Computed values

crystal & space group & case & method & remark & result \\
\hline
tetragonal AsNiZn & #129 & (0 0 1) slab, 11.0 Å thin film & DFT (LDA) & - & density of states within about 0.2 eV of the Fermi level 0.592 states/eV per atom \\
BaBi3 & Pm-3m & - & r²SCAN+rVV10 & - & density of states within about 0.2 eV of the Fermi level 0.598 states/eV per atom \\
tetragonal InTa3 & #123 & (1 1 0) slab, 12.1 Å thin film & SG4 & - & density of states within about 0.2 eV of the Fermi level 0.721 states/eV per atom \\
trigonal MgS3Y2 & #164 & (11-20) slab, 7.6 Å thin film & MS0 & - & density of states within about 0.2 eV of the Fermi level 0.330 states/eV per atom \\
orthorhombic nickel bismuthide & #63 & (1 0 0) slab, 3.7 Å thin film & hybrid DFT (HSE06) & doubtful & density of states within about 0.2 eV of the Fermi level 0.352 states/eV per atom \\
tetragonal Co6Pd & #139 & - & vdW-DF & - & density of states within about 0.2 eV of the Fermi level 1.149 states/eV per atom; spin polarisation near the Fermi level -75.04 %; largest spin moment on one atom 1.716 μB \\
hexagonal Ga3NiSn2Y3 & #189 & (10-10) slab, 6.2 Å thin film & SOGGA & - & density of states within about 0.2 eV of the Fermi level 0.580 states/eV per atom \\
hexagonal CaGePt & #189 & (10-10) slab, 12.1 Å thin film & DFT-PBEsol & - & density of states within about 0.2 eV of the Fermi level 0.456 states/eV per atom \\
Ni2In3 & P-3m1 & (11-20) surface, 4.4 Å film & r²SCAN+rVV10 & doubtful & density of states within about 0.2 eV of the Fermi level 0.578 states/eV per atom \\
orthorhombic Al2GeMn & #63 & (0 0 1) slab, 15.7 Å thin film & DFT (LDA) & - & density of states within about 0.2 eV of the Fermi level 0.506 states/eV per atom; largest spin moment on one atom 0.058 μB \\
Ta2BP & P63/mmc & - & vdW-DF2 & - & density of states within about 0.2 eV of the Fermi level 0.224 states/eV per atom \\
Hf5MnRh4 & P4/mmm & - & DFT (r2SCAN) & doubtful & density of states within about 0.2 eV of the Fermi level 0.728 states/eV per atom \\
PdAuIn2 & P4/mmm & (110) surface, 9.4 Å film & HSE12 & - & density of states within about 0.2 eV of the Fermi level 0.273 states/eV per atom \\
InMgPt2 & - & slab model of the (100) surface, ~8 Å slab cut parallel to {110} of the tetragonal parent structure, with Sn occupying the outermost In sites & MS-PBEl & doubtful & density of states within about 0.2 eV of the Fermi level 0.348 states/eV per atom \\
tetragonal Co3Fe4 & #139 & (0 0 1) slab, 9.8 Å thin film & DFT (r2SCAN) & - & density of states within about 0.2 eV of the Fermi level 0.723 states/eV per atom; spin polarisation near the Fermi level -60.01 %; largest spin moment on one atom 3.270 μB \\
Rh2ZnGe & Fm-3m & (110) surface, 8.4 Å film & DFT (r2SCAN) & - & density of states within about 0.2 eV of the Fermi level 0.487 states/eV per atom \\
cubic ruthenium monohydride & #225 & (1 1 0) slab, 7.0 Å thin film & r²SCAN+SOC & - & density of states within about 0.2 eV of the Fermi level 0.846 states/eV per atom \\
hexagonal N3Ta2W & #187 & (11-20) slab, 8.7 Å thin film & hybrid DFT (HSE06) & - & density of states within about 0.2 eV of the Fermi level 0.273 states/eV per atom \\
Ta4GaGeC2 & P-6m2 & (11-20) surface, 7.9 Å film & hybrid DFT (HSE06) & - & density of states within about 0.2 eV of the Fermi level 0.365 states/eV per atom \\
tetragonal PdV & #123 & - & DFT (LDA) & - & density of states within about 0.2 eV of the Fermi level 0.942 states/eV per atom; mean Fermi velocity 3.833 10⁵ m/s \\
orthorhombic B2TiW & #38 & (1 1 0) slab, 5.5 Å thin film & MS-B86bl & - & density of states within about 0.2 eV of the Fermi level 0.511 states/eV per atom \\
monoclinic Ca2Cu9Sr & #12 & (1 0 0) slab, 12.6 Å thin film & hybrid DFT (HSE06) & doubtful: the k-mesh, or the interpolation on it, may be too coarse & density of states within about 0.2 eV of the Fermi level 0.280 states/eV per atom \\
monoclinic Ag2AuIn2Pd2 & #12 & (1 1 0) slab, 11.3 Å thin film & DFT (r2SCAN) & - & density of states within about 0.2 eV of the Fermi level 0.339 states/eV per atom \\
tetragonal Ag2Al & #129 & (1 0 0) slab, 4.3 Å thin film & r²SCAN+SOC & doubtful & density of states within about 0.2 eV of the Fermi level 0.332 states/eV per atom \\
orthorhombic Ir5Ru & #65 & (1 0 0) slab, 5.7 Å thin film & DFT (LDA) & - & density of states within about 0.2 eV of the Fermi level 1.176 states/eV per atom \\
tetragonal Cu2NiSi & #119 & (1 0 0) slab, 5.4 Å thin film & hybrid DFT (HSE06) & doubtful & density of states within about 0.2 eV of the Fermi level 0.383 states/eV per atom \\
orthorhombic AuS4V2 & #44 & - & HSE12s & - & density of states within about 0.2 eV of the Fermi level 0.548 states/eV per atom \\
monoclinic Al3Cu2Sr4 & #12 & (1 1 0) slab, 11.7 Å thin film & HSEsol & - & density of states within about 0.2 eV of the Fermi level 0.514 states/eV per atom \\
orthorhombic MgNiSi & #62 & (0 1 0) slab, 5.9 Å thin film & DFT-PBEsol & - & density of states within about 0.2 eV of the Fermi level 0.459 states/eV per atom \\
trigonal Ca3GaZn2 & #164 & (10-10) slab, 13.3 Å thin film & BEEF-vdW & - & density of states within about 0.2 eV of the Fermi level 0.750 states/eV per atom \\
ScRu4Sn3 & I4/mmm & (100) surface, 4.5 Å film & DFT-PBEsol & - & density of states within about 0.2 eV of the Fermi level 1.649 states/eV per atom \\
rhombohedral NiSi2Sr & #166 & (10-10) slab, 5.6 Å thin film & hybrid DFT (HSE06) & doubtful & density of states within about 0.2 eV of the Fermi level 0.267 states/eV per atom \\